Simulation summary

optB88-vdW//rev-vdW-DF2 predicts that the reaction HfCp2Cl2* + H* → HfCp2Cl* + HCl* on Hf/N-terminated HfN(100) (remark: the same calculation in rev-vdW-DF2 missed its lab check; only an estimate, as no saddle converged; a reactant or product has no intact minimum) has an energy barrier measured from the isolated adsorbed reactants of 2.29 eV.

r²SCAN+rVV10//rev-vdW-DF2 predicts that the reaction Ru(hfac)2(CO)2* + O* → Ru(hfac)2(CO)* + CO2* on Ru(0001) precovered with 5.0 O per nm² (1.59 nm² cell, hfac: hexafluoroacetylacetonate) (remark: the same calculation in rev-vdW-DF2 missed its lab check on clean surfaces' barriers; the barrier may be too high, as the path starts above the reactants' lowest state; a lower path, on which other bonds change too, may exist) has an energy barrier measured from the isolated adsorbed reactants of 2.11 eV.

rev-vdW-DF2 predicts that the reaction ZrCp2Cl2* + H* → ZrCp2Cl* + HCl* on Si-terminated ZrSi2(021) (axes c < a < b) (remark: this method missed its lab check; a lower path, on which other bonds change too, may exist; the barrier may be far too high, as the path may not begin at the reactant's lowest pose) has an energy barrier measured from the isolated adsorbed reactants of 1.92 eV.

RPBE//rev-vdW-DF2 gives the reaction Hf(CH3O)(MeCp)2(CH3)* + H* → Hf(MeCp)2(CH3)* + CH3OH* on Si-terminated HfSi(210) (axes b < c < a) an energy barrier measured from the isolated adsorbed reactants of 1.58 eV.

rev-vdW-DF2 gives the Langmuir–Hinshelwood step Al(CH3CH(CH2)CH3)* + H* -> Al* + CH3CH(CH3)CH3* over Al-terminated NiAl(100) (remark: this method missed its lab check) an energy barrier measured from the isolated adsorbed reactants of 1.84 eV.

optB88-vdW//rev-vdW-DF2 gives NH2_ads + O_ads → NH_ads + OH_ads on mixed Si/Ti-terminated C54-TiSi2(131) (a < b < c) (remark: the same calculation in rev-vdW-DF2 missed its lab check; a much lower path may exist) an energy barrier measured from the isolated adsorbed reactants of 1.47 eV.

r²SCAN+rVV10//rev-vdW-DF2 predicts that the reaction of adsorbed Al(N(CH3)2)2 with adsorbed CuI to Al(N(CH3)2)2I* + Cu* on η2 phase CuAl(001), Al/Cu-terminated, axes b < c < a (remark: the same calculation in rev-vdW-DF2 missed its lab check) has an energy barrier measured from the isolated adsorbed reactants of 0.86 eV.

rev-vdW-DF2 predicts that the reaction Ru(C2H5)F4* + H* → RuF4* + C2H6* on Al/Ru-terminated RuAl(110) (remark: this method missed its lab check; only an estimate, as no saddle converged) has an energy barrier measured from the isolated adsorbed reactants of 2.01 eV.